DFT results

With rev-vdW-DF2//PBE0-D3(BJ), we obtain for the gas-phase reaction SiI3OCH3 → SiI2OCH3 + I a Δ_rH(298 K) of 272.0 kJ/mol.

Calculations on the gas-phase dissociation ZnCl(hmds) → Zn(hmds) + Cl (hmds: bis(trimethylsilyl)amido) with B2GP-PLYP-D3(BJ)//ωB97X-D3(BJ) (remark: not checked against measurements) yield a D_0 of 4.57 eV.

With PBEsol + defect scattering theory, we obtain for N_i in Al1 Re2 (#139) (remark: not checked against measurements) an orientationally averaged specific residual resistivity (dilute limit) of 15.2 μΩ cm per at.%.

Calculations on the reaction Al-N + HF → Al-F + H-N of one molecule with one Al-N bond in AlN with an amorphous structure (at one 1.86 Å bond picked for a low product, with the attacked Al bonded to 4 N, and the leaving N to 4 Al at angles of 94°, 101° and 139° to the bond, before the molecule comes) with r2SCAN+rVV10 (remark: a learned potential made the glass) yield a Bader charge on the attacked Al atom of 2.39 e and a net Bader charge on the departing N of -2.36 e.